Computed values

zinc-blende gallium phosphide in No. 216, Ru_Ga, 1E20 defects/cc, defect charge +1, free-carrier scattering off by r2SCAN + T-matrix and Boltzmann transport (remark: this method missed its lab check on dopants that give free carriers; the defect's scattering is probably a little low) → relative decrease in lattice thermal conductivity κ_L at 300 K 22 %, additional thermal resistivity at 300 K 2.8 m K/kW
zinc-blende gallium antimonide in No. 216, Cu_i, 1E20 defects/cc, defect charge +1, free-carrier scattering off by PBEsol (partly with r2SCAN force constants) + T-matrix and Boltzmann transport (remark: the same calculation in r2SCAN missed its lab check on dopants that give free carriers; the defect's scattering is probably a little low; the host's gap nearly or wholly closes in this functional) → relative decrease in lattice thermal conductivity κ_L at 300 K 37 %, additional thermal resistivity at 300 K 20 m K/kW
zinc-blende gallium arsenide in No. 216, Zr_Ga, uncharged, spin moment 1 μ_B per defect, 1e20 defects per cm³ by r2SCAN + T-matrix and Boltzmann transport (remark: this method missed its lab check; leaves out scattering by the defect's spin or reorientation) → relative decrease in lattice thermal conductivity κ_L at 300 K 62 %, additional thermal resistivity at 300 K 39 m K/kW
alpha-alumina, Co_i, orientation-averaged, defect charge +1, spin moment 2 μ_B, concentration 1·10²⁰ cm⁻³, neglecting scattering by free electrons and holes by PBEsol (partly with r2SCAN force constants) + T-matrix and Boltzmann transport (remark: the same calculation in r2SCAN missed its lab check on dopants that give free carriers; the defect's scattering is probably a little low; leaves out scattering by the defect's spin or reorientation) → relative decrease in lattice thermal conductivity κ_L at 300 K 23 %, additional thermal resistivity at 300 K 8.3 m K/kW